Simulation summary

We ran HSE06 hybrid DFT on a film with its surfaces parallel to the (001) planes of CaPd2Sn (around 11 Å in thickness, indices relative to the ordered structure's axes, outermost Ca exchanged for Mg) and found that its density of states within about 0.2 eV of the Fermi energy is 0.332 states/eV per atom.

When Ag3AuIn8 in P422, tetragonal is calculated with HSE06 hybrid DFT (remark: doubtful), the density of states within about 0.4 eV of the Fermi energy is 0.311 states/eV per atom.

When the (100) surface of SrAuGa2Sn in Imm2 (6.5 Å film) is calculated with DFT (PBEsol), the surface energy is 0.83 J/m2.

When the (001) surface plane of CaCuO2 in Cmcm, orthorhombic (thickness t = 3.8 Å) is calculated with PBEsol+DMFT, the theoretical band-gap energy is 1.21 eV. In the lab, bulk CaCuO2 (P4/mmm) shows a band gap of 1.5 eV.

When the (11-20) surface plane of CsLuTe2 in P63/mmc, hexagonal (thickness t = 4.4 Å) is calculated with DFT (PBEsol), the surface energy is 0.29 J/m2.

We ran DFT (PBEsol) on a neutral silicon vacancy (5-fold site) in BaFeSi3 in I4mm, tetragonal (25-atom supercell, elemental reference states) and found that its energy of formation is 0.68 eV.

We ran MACE-MPA-0 (machine-learned potential) on cobalt replacing rhodium in Y2Ir3Rh in R-3m, rhombohedral (1/4 substitution) and found that its energy of substitution is 0.61 eV.

When the (001) surface of Ca3InN3 in Cmcm (7.5 Å film) is calculated with vdW-DF-C09, the conduction band minimum below the vacuum level is 2.81 eV.

When a neutral selenium vacancy (site 2 of 3) in Zn8S4Se3Te in P3m1, trigonal (periodic cell with 48 atoms) is calculated with DD-PBE0+SOC, the theoretical largest eigenvalue gap in the neighborhood of the Fermi level is 0.964 eV and the theoretical HOMO-LUMO energy gap ΔEHL is 0.964 eV.

We ran DFT-LDA on the (010) surface of InGa3PAs3 in P1 (8.1 Å film) and found that its ionisation energy is 5.25 eV.

When the (100) surface plane of CuInGa3 in P21/m, monoclinic (thickness t = 11.9 Å) is calculated with DFT-LDA, the density of states within about 0.2 eV of the Fermi energy is 0.319 states/eV per atom.

We ran AM05 on Ca3Zn2Ga in P-3m1, trigonal and found that its density of states within about 0.4 eV of the Fermi energy is 0.553 states/eV per atom.

When neutral niobium on the scandium site in Sc2AlNbO7 in Cm, monoclinic (periodic cell with 33 atoms) is calculated with r²SCAN+D3(BJ)-ATM, the theoretical largest eigenvalue gap in the neighborhood of the Fermi level is 3.633 eV and the theoretical HOMO-LUMO energy gap ΔEHL is 0.635 eV.

We ran r²SCAN+SOC on ThSe in Pm-3m and found that its theoretical band-gap energy is 0.00 eV. Experiment gives ThSe (Fm-3m) a band gap of 0 eV (a metal, no gap).

We ran r2SCAN meta-GGA on bismuth replacing tungsten (site 3 of 3) in HfW3N2 in P4mm, tetragonal (with 8.33% bismuth) and found that its lattice parameter a is 3.165 Å, its unit-cell edge length c is 7.842 Å and its ΔV_atom/V_atom is 4.141 %.

We ran HSE06 hybrid DFT on Zr4AuGa in P4/mcc and found that its density of states within about 0.4 eV of the Fermi energy is 0.917 states/eV per atom.